First-principles data

An O atom (neighbours In at 2.06 Å (which has 5 O), In at 2.12 Å (5 O), In at 2.20 Å (6 O); 2.49 Å from the defect) at interstitial H (charge -1; as H on metal; nearest metals Zn at 1.7 Å, In at 1.8 Å, In at 2.8 Å, Ga at 3.3 Å and Zn at 3.5 Å) in melt-quenched amorphous InGaZnO₄ (quench rate 3 K/ps) was studied in LAK on r2SCAN geometries (remark: such values missed their lab check; a learned potential made the glass; usually not the lowest form at this charge), where its ¹⁷O NMR quadrupolar coupling parameter C_Q equals 5.55 MHz and its electric-field-gradient (EFG) asymmetry η equals 0.26.